Calculated properties

When an In atom (bonded to 5 O and 1 H; to 6 O without the defect; 2.27 Å from the defect) at an O vacancy holding one H (charge -1; as H on metal; the missing O was bonded to 2 In and 1 Ga; nearest metals Ga at 1.9 Å, In at 2.2 Å, In at 2.3 Å, In at 3.0 Å and In at 3.6 Å) in amorphous oxide of In and Ga in the atomic ratio 2:1 is calculated with HSE06 on r2SCAN geometries (remark: such values missed their lab check, which had only other elements; a learned potential made the glass; it may ionize in a larger cell; metals trap two of the electrons, and in HSE06 such forms are almost never as stable as charge +1; includes a lasting rearrangement of the glass), the nuclear quadrupole interaction constant C_Q(¹¹⁵In) is 246 MHz. When an Al atom (in CH6AlN2; bonded to N and C, and to 2 O of the surface) of the adsorbed product of the step O-AlMe2* + N2H4 → O-AlMe(NHNH2)* + CH4 (earlier: AlMe3 monomer binds at O-H and loses Me as CH4) on OH-terminated α-cristobalite SiO2(101) bearing 4.9 single Si–OH groups per square nanometer (coverage 0.61 per nm²) is calculated with HSE06 ΔSCF on r2SCAN+rVV10 geometries (remark: not checked against measurements; the product may have lower forms), the Al 2p3/2 XPS binding energy relative to that of Al with 3 C neighbours in trimethylaluminium vapour is 0.27 eV. When the reaction of H2O2 with Sn(OH)3–OSn(OH)3 (model compound for SnO2) in water that cleaves the Sn–O linkage but not the reagent's O–O bond (3 further explicit waters, etchant at 1 mol/L, a path on which the metal first binds the new group) is calculated with LC-ωPBE-D3(BJ)/SMD//B3LYP-D4 (remark: this method missed its lab check; in ωB97M-V/SMD it lies below a neighboring minimum, so is no barrier from that side; includes the metal's uptake of water; the metal may hold too few waters; forms with a further bridge, which can be much lower, were left out), the relative free energy of the second transition structure (H transfer) at 25 °C, with the sum of the isolated reactants set to zero is -74.2 kJ/mol. When the band of the O-H stretch of hydrogen-bonded OH bonded to two Al (the lower in wavenumber of 2 such; one mode per cell) at the reacting site after the step O-H* + Si(nPr)Cl3 → O-Si(nPr)Cl2* + HCl on (0001)-oriented α-Al2O3 with a hydroxylated surface (15.3 bridging OH sites/nm²) (1.4 nm² cell) is calculated with PBEsol (remark: such values missed their lab check in r2SCAN+rVV10; the product may have lower forms), the harmonic vibrational frequency is 3482 cm-1. We ran HSE06 on r2SCAN geometries on an O atom (bonded to 4 In; 3.57 Å from the defect) at interstitial H (charge -1; as H on metal; nearest metals In at 1.8 Å, Ga at 2.1 Å, In at 2.7 Å, In at 2.9 Å and In at 3.3 Å) in amorphous oxide of In and Ga in the atomic ratio 3:1 (remark: such values missed their lab check; a learned potential made the glass; usually not the lowest form at this charge; the sign means little, as η is near 1) and found that its C_Q (e²qQ/h) of ¹⁷O is 2.60 MHz. We ran DD-PBE0 on HSE06 geometries on a nearest-neighbor Ge_{Zr}–O_{i} pair in monoclinic zirconium(IV) oxide (charge +1, spin 1/2, about C1 symmetry, nucleus: Zr with 8 O at 2.05 to 2.84 Å, 2.84 Å from the atom with the most spin) (remark: the isotropic part is numerically unsure by about 3 MHz; the isotropic part lacks core polarization) and found that its isotropic component of the ⁹¹Zr hyperfine tensor is 3.19 MHz. We ran r2SCAN on orthorhombic molybdenum hemicarbide in Pbcn, No. 60 (ζ-Fe2N-type structure, axes a < c < b, in tension along [010], other stresses relaxed) (remark: past the first instability in r2SCAN) and found that its true axial stress σt under 12.5% tensile strain is 32.7 GPa, its true axial stress σt under 15% tensile strain is 35.2 GPa, its true axial stress σt under 17.5% tensile strain is 35.5 GPa and its true axial stress σt under 20% tensile strain is 34.8 GPa. When the Ge-O cleavage reaction in the wet etch of Ge silicate by aqueous HF2⁻ (model cluster GeF3-OSi(OH)3) (3 further explicit waters, etchant at 1 mol/L, associative path) is calculated with ωB97M-V/C-PCM//B3LYP-D4 (remark: this method missed its lab check), the ΔGPC relative to isolated reactants (T = 25 °C) is -99.6 kJ/mol. We ran r2SCAN ΔSCF on r2SCAN+rVV10 geometries on a C atom (in C3H7AlO; bonded to 3 H and C; one of 2 alike) of the adsorbed product of the step O-H* + O-AlMe(OiPr)* → (O)2Al(OiPr)* + CH4 (earlier: AlMe2(OiPr) monomer binds at O-H and loses Me as CH4) on non-crystalline InGaZnO4 carrying 6.9 OH per nm² of surface (coverage 0.86 per nm²) (remark: not checked against measurements; one small patch, and a learned potential made the glass; the surface is metastable, as it has a lower form; the product may have lower forms) and found that its C 1s core-level shift with respect to C bound to 3 H and one C in gas-phase dimethylaluminum isopropoxide (DMAI) is -0.62 eV, its initial-state part of the C 1s shift (relative to C bonded to 3 H and C in gaseous AlMe2(OiPr)) is 0.26 eV and its ΔEFS, final-state contribution to the C 1s BE shift relative to C bonded to 3 H and C in gaseous DMAI is -0.88 eV. When chlorine interstitial defect in amorphous In-Ga-Zn oxide of metal composition In:Ga:Zn = 1:4:1 is calculated with r2SCAN (remark: a learned potential made the glass; not checked against measurements; a lower hop is often missed; one hop doesn't show how mobile it is), the site-to-site standard deviation of the lowest single-hop migration barrier of Cl in charge state -1 is 0.58 eV. We ran rev-vdW-DF2 on CH3CH2CH2* → CH3CHCH2* + H* on the Sc/Si-terminated ScSi(010) surface (lattice constants c < a < b) and found that its C–H distance in the transition state, breaking bond is 1.74 Å, its absolute value of the transition-state imaginary frequency, frozen slab is 393 cm-1, its net Bader charge of the adsorbate at the transition state is -0.68 e and its zero-point energy correction to the forward activation energy is -0.15 eV. When adsorbed O on the stepped (10-15) face of Ru (the most weakly bound atom of an adsorbed layer of 14.8 O atoms/nm² (15 per cell), with the others left on the surface, most stable site) is calculated with rev-vdW-DF2, the frequency ν of the softest of the three localized O modes with the host held fixed is 483 cm-1, the ν_mid(O) (middle of 3 modes, fixed host) is 498 cm-1 and the frequency ν of the stiffest of the three localized O modes with the host held fixed is 524 cm-1.